According to DFT-HSE06, Zr_Al in corundum (aluminum(III) oxide) (neutral, 1 unpaired electron) has an on-site force constant of Zr (softest direction) of 23.7 eV/Å², an on-site force constant of Zr (intermediate direction) of 31.1 eV/Å² and an on-site force constant of Zr (stiffest direction) of 33.8 eV/Å².
At the DFT-HSE06 level, Zr_Al in wurtzite aluminium nitride (space group P6_3mc) (charge -1, 2 unpaired electrons) (remark: from a small supercell, whose images affect the defect strongly) shows an on-site force constant of Zr (softest direction) of 12.7 eV/Å², an on-site force constant of Zr (intermediate direction) of 25.3 eV/Å² and an on-site force constant of Zr (stiffest direction) of 25.3 eV/Å².